In the lab, Se2Sn (P-3m1) shows a formation enthalpy of -124.7 kJ/mol (298 K). With rVV10, we obtain for rhombohedral Se2Sn in R-3m a formation energy of -0.29 eV per atom.
Calculations on hexagonal F2IRb in P6_3/mmc with vdW-DF3-opt1 yield a formation energy of -2.10 eV per atom.
Calculations on monoclinic P4TaVW2 in C2 with r2SCAN yield a formation energy of -0.70 eV per atom.
With mBEEF, we obtain for orthorhombic ordered Mg0.5Cd0.25Hg0.25S0.5Se0.5 in Pmm2 a formation energy of -0.98 eV per atom.
Calculations on CdHgZn5O7 in R3m with r2SCAN yield a formation energy of -1.32 eV per atom.
Calculations on ReB2-type B2Ru with LDA yield a formation energy of -0.30 eV per atom.
Calculations on Rb2Sc2F4BrCl3 in I4mm with r2SCAN yield a formation energy of -3.18 eV per atom.
Calculations on cubic AsB in Fm-3m with PBEsol yield a formation energy of 0.82 eV per atom.